DFT results

- ordered LuIn0.5Ga0.5Se3 (#187): PBE (remark: doubtful: it includes the strain energy of another functional's geometry) formation energy from the elements -1.00 eV per atom
- BaH2 (Fm-3m): r2SCAN calculated minimum direct energy gap 2.374 eV
- Se6TeW (#148): PBE D_calc 6.400 g/cc, average nearest-neighbor distance 2.574 Å, unit cell dimension a 6.970 Å, c-axis lattice parameter 14.53 Å, mean bond length between the Se site and its 2 nearest neighbours 2.518 Å
- Co2Fe3Mn (#164), +0.5% biaxial strain in the (0001) plane: PET-OMat-S (machine-learned potential) strain energy Es 0.676 meV atom⁻¹, average in-plane normal stress (+ tensile, − compressive) 1.979 GPa